DFT results

| Compound | Space group | Functional | Result |
|---|---|---|---|
| Mn21Ga2C6 | C2 | r2SCAN | Mn 3d orbital occupancy per atom 5.7; normalized first moment of the occupied Mn 3d projected density of states about E_F -2.83 eV; Ga 4s orbital occupancy per atom 1.3; normalized first moment of the occupied Ga 4s projected density of states about E_F -7.61 eV; Ga 4p orbital occupancy per atom 2.9; normalized first moment of the occupied Ga 4p projected density of states about E_F -3.60 eV |
| Cs₂NaCoC₆N₆ | P2₁/c, No. 14 | r2SCAN | N 2p orbital occupancy per atom 3.6; mean energy of the filled nitrogen 2p states measured from the valence band edge -1.90 eV |
| HgVAsO6 | P312 | r2SCAN | As 4p orbital occupancy per atom 1.1; mean energy of the filled arsenic 4p states measured from the valence band edge -5.84 eV; O 2p orbital occupancy per atom 4.9; mean energy of the filled oxygen 2p states measured from the valence band edge -3.10 eV |
| CoNiCuGe2 | Pmma | r2SCAN | Co 3d orbital occupancy per atom 8.0; normalized first moment of the occupied Co 3d projected density of states about E_F -2.11 eV; Ni 3d orbital occupancy per atom 8.9; normalized first moment of the occupied Ni 3d projected density of states about E_F -2.40 eV; Cu 3d orbital occupancy per atom 9.7; normalized first moment of the occupied Cu 3d projected density of states about E_F -3.54 eV |
| Ca3Rh2Zn3 | Cmcm | r2SCAN | Rh 4d orbital occupancy per atom 9.0; normalized first moment of the occupied Rh 4d projected density of states about E_F -1.96 eV; Zn 3d orbital occupancy per atom 10; normalized first moment of the occupied Zn 3d projected density of states about E_F -7.20 eV |
| ZrHf₆Sc₂ | C2/m, No. 12 | r2SCAN | Sc 3d orbital occupancy per atom 1.8; normalized first moment of the occupied Sc 3d projected density of states about E_F -1.07 eV; Hf 5d orbital occupancy per atom 3.0; normalized first moment of the occupied Hf 5d projected density of states about E_F -1.50 eV; Zr 4d orbital occupancy per atom 3.1; normalized first moment of the occupied Zr 4d projected density of states about E_F -1.26 eV |
| Cr₄FeCuSe₈ | F4̄3m, No. 216 | r2SCAN | Cu 3d orbital occupancy per atom 9.7; mean energy of the filled copper 3d states measured from the valence band edge -2.07 eV; Fe 3d orbital occupancy per atom 6.2; mean energy of the filled iron 3d states measured from the valence band edge -4.35 eV; Cr 3d orbital occupancy per atom 4.7; mean energy of the filled chromium 3d states measured from the valence band edge -2.43 eV |
| NbSnBi | Fddd | r2SCAN | Nb 4d orbital occupancy per atom 4.4; normalized first moment of the occupied Nb 4d projected density of states about E_F -2.36 eV; Sn 5s orbital occupancy per atom 1.4; normalized first moment of the occupied Sn 5s projected density of states about E_F -7.57 eV; Sn 5p orbital occupancy per atom 2.5; normalized first moment of the occupied Sn 5p projected density of states about E_F -3.01 eV |
| FeAl2TeO8 | Cmmm | r2SCAN+U | Te 5p orbital occupancy per atom 1.3; mean energy of the filled tellurium 5p states measured from the valence band edge -6.54 eV; O 2p orbital occupancy per atom 5.0; mean energy of the filled oxygen 2p states measured from the valence band edge -3.41 eV |
| MoTa₆ | I4/mmm, No. 139 | r2SCAN | Ta 5d orbital occupancy per atom 4.0; normalized first moment of the occupied Ta 5d projected density of states about E_F -1.78 eV; Mo 4d orbital occupancy per atom 5.4; normalized first moment of the occupied Mo 4d projected density of states about E_F -1.91 eV |
| Rh₆RuCr₅ | Immm, No. 71 | r2SCAN | Cr 3d orbital occupancy per atom 4.9; normalized first moment of the occupied Cr 3d projected density of states about E_F -1.97 eV; Ru 4d orbital occupancy per atom 7.2; normalized first moment of the occupied Ru 4d projected density of states about E_F -3.05 eV; Rh 4d orbital occupancy per atom 8.2; normalized first moment of the occupied Rh 4d projected density of states about E_F -2.89 eV |
| InScCsTe₃ | P2₁/m, No. 11 | r2SCAN+rVV10 | In 5p orbital occupancy per atom 1.8; Te 5s orbital occupancy per atom 1.8; normalized first moment of the occupied Te 5s projected density of states about E_F -10.60 eV; Te 5p orbital occupancy per atom 4.6; normalized first moment of the occupied Te 5p projected density of states about E_F -2.01 eV |
| Ir₂GeSi | P2₁/c, No. 14 | r2SCAN | Si 3p orbital occupancy per atom 2.7; normalized first moment of the occupied Si 3p projected density of states about E_F -4.66 eV |
| CaNb6Sn6 | P6/mmm | r2SCAN | Nb 4d orbital occupancy per atom 4.4; normalized first moment of the occupied Nb 4d projected density of states about E_F -1.91 eV; Sn 5s orbital occupancy per atom 1.4; normalized first moment of the occupied Sn 5s projected density of states about E_F -7.60 eV; Sn 5p orbital occupancy per atom 2.8; normalized first moment of the occupied Sn 5p projected density of states about E_F -2.58 eV |
| CaRb₃Ge₂Cl₉ | P3̄m1, No. 164 | r2SCAN+rVV10 | Rb 4p orbital occupancy per atom 6.0; mean energy of the filled rubidium 4p states measured from the valence band edge -10.73 eV; Ge 4s orbital occupancy per atom 1.9; mean energy of the filled germanium 4s states measured from the valence band edge -6.19 eV; Ge 4p orbital occupancy per atom 1.5; Cl 3p orbital occupancy per atom 5.6 |
| CoFeLa₂ | R3m, No. 160 | r2SCAN+rVV10 | Co 3d orbital occupancy per atom 7.8; normalized first moment of the occupied Co 3d projected density of states about E_F -2.01 eV |
| BaSrZn2Ge2 | P-3m1 | r2SCAN | Ba 5p orbital occupancy per atom 6.0; normalized first moment of the occupied Ba 5p projected density of states about E_F -13.85 eV; Zn 3d orbital occupancy per atom 10; normalized first moment of the occupied Zn 3d projected density of states about E_F -7.49 eV; Ge 4s orbital occupancy per atom 1.7; normalized first moment of the occupied Ge 4s projected density of states about E_F -8.26 eV |
| YSF | R3̄m, No. 166 | r2SCAN | Y 4d orbital occupancy per atom 1.4; mean energy of the filled yttrium 4d states measured from the valence band edge -3.52 eV; S 3p orbital occupancy per atom 4.8; mean energy of the filled sulfur 3p states measured from the valence band edge -1.56 eV; F 2p orbital occupancy per atom 5.6; mean energy of the filled fluorine 2p states measured from the valence band edge -4.83 eV |
| NiCo₂Hf₂ | Immm, No. 71 | r2SCAN | Hf 5d orbital occupancy per atom 3.1; normalized first moment of the occupied Hf 5d projected density of states about E_F -2.59 eV; Co 3d orbital occupancy per atom 7.9; normalized first moment of the occupied Co 3d projected density of states about E_F -2.10 eV; Ni 3d orbital occupancy per atom 8.8; normalized first moment of the occupied Ni 3d projected density of states about E_F -1.88 eV |
| K₂CrO₇S | P2₁/c, No. 14 | r2SCAN | K 3p orbital occupancy per atom 6.0; mean energy of the filled potassium 3p states measured from the valence band edge -10.77 eV; Cr 3d orbital occupancy per atom 3.9; mean energy of the filled chromium 3d states measured from the valence band edge -3.75 eV; S 3p orbital occupancy per atom 1.3; mean energy of the filled sulfur 3p states measured from the valence band edge -5.78 eV |
| RuLa₂Ge₃ | Fmmm, No. 69 | r2SCAN | Ge 4s orbital occupancy per atom 1.3; normalized first moment of the occupied Ge 4s projected density of states about E_F -8.67 eV; Ge 4p orbital occupancy per atom 2.8; normalized first moment of the occupied Ge 4p projected density of states about E_F -2.85 eV |
| C6HN2OS4 | Fdd2 | r2SCAN+rVV10 | C 2p orbital occupancy per atom 2.4; normalized first moment of the occupied C 2p projected density of states about E_F -6.84 eV; H 1s orbital occupancy per atom 0.7; normalized first moment of the occupied H 1s projected density of states about E_F -8.09 eV; O 2p orbital occupancy per atom 4.6; normalized first moment of the occupied O 2p projected density of states about E_F -4.55 eV |
| Mn2PdTe6 | P-31m | r2SCAN+rVV10 | Mn 3d orbital occupancy per atom 5.5; normalized first moment of the occupied Mn 3d projected density of states about E_F -3.38 eV; Pd 4d orbital occupancy per atom 9.1; normalized first moment of the occupied Pd 4d projected density of states about E_F -3.86 eV; Te 5s orbital occupancy per atom 1.9; normalized first moment of the occupied Te 5s projected density of states about E_F -11.47 eV |
| AgHfY₂ | P4/mmm, No. 123 | r2SCAN | Y 4d orbital occupancy per atom 2.2; normalized first moment of the occupied Y 4d projected density of states about E_F -1.34 eV; Hf 5d orbital occupancy per atom 3.0; normalized first moment of the occupied Hf 5d projected density of states about E_F -0.91 eV; Ag 4d orbital occupancy per atom 9.8; normalized first moment of the occupied Ag 4d projected density of states about E_F -5.14 eV |
| ilmenite-type SnCaO₃ | - | r2SCAN | Sn 5s orbital occupancy per atom 0.7; mean energy of the filled tin 5s states measured from the valence band edge -5.49 eV; Sn 5p orbital occupancy per atom 0.9; mean energy of the filled tin 5p states measured from the valence band edge -2.96 eV; O 2p orbital occupancy per atom 5.2; mean energy of the filled oxygen 2p states measured from the valence band edge -1.43 eV |
| Fe₃Lu₂Si₅ | P4/mnc, No. 128 | r2SCAN | Si 3p orbital occupancy per atom 2.8; normalized first moment of the occupied Si 3p projected density of states about E_F -4.22 eV |
| Li3OsO4 | P2/c | r2SCAN | Os 5d orbital occupancy per atom 5.3; mean energy of the filled osmium 5d states measured from the valence band edge -4.41 eV; O 2p orbital occupancy per atom 5.1; mean energy of the filled oxygen 2p states measured from the valence band edge -3.83 eV |
| Ti3Rh4Sn | Pmma | r2SCAN | Ti 3d orbital occupancy per atom 2.7; normalized first moment of the occupied Ti 3d projected density of states about E_F -2.57 eV; Rh 4d orbital occupancy per atom 8.4; normalized first moment of the occupied Rh 4d projected density of states about E_F -3.23 eV; Sn 5s orbital occupancy per atom 1.3; normalized first moment of the occupied Sn 5s projected density of states about E_F -8.91 eV |
| Ni₈ZrLaB₂ | P6/mmm, No. 191 | r2SCAN | La 5d orbital occupancy per atom 2.6; normalized first moment of the occupied La 5d projected density of states about E_F -2.83 eV; La 4f orbital occupancy per atom 0.3; normalized first moment of the occupied La 4f projected density of states about E_F -1.82 eV; Zr 4d orbital occupancy per atom 2.9; normalized first moment of the occupied Zr 4d projected density of states about E_F -3.11 eV |
| Ti5ZnGa4 | P4/mmm | r2SCAN | Ga 4p orbital occupancy per atom 2.4; normalized first moment of the occupied Ga 4p projected density of states about E_F -3.30 eV |
| Fe4Rh5Cu | P4/mmm | r2SCAN | Fe 3d orbital occupancy per atom 6.4; normalized first moment of the occupied Fe 3d projected density of states about E_F -3.94 eV; Rh 4d orbital occupancy per atom 8.4; normalized first moment of the occupied Rh 4d projected density of states about E_F -3.00 eV; Cu 3d orbital occupancy per atom 9.7; normalized first moment of the occupied Cu 3d projected density of states about E_F -2.40 eV |
| TiRhMnO₆ | P3̄1c, No. 163 | r2SCAN+U | Mn 3d orbital occupancy per atom 4.8; normalized first moment of the occupied Mn 3d projected density of states about E_F -4.71 eV; Rh 4d orbital occupancy per atom 7.0; normalized first moment of the occupied Rh 4d projected density of states about E_F -3.64 eV; Ti 3d orbital occupancy per atom 1.9; normalized first moment of the occupied Ti 3d projected density of states about E_F -4.18 eV |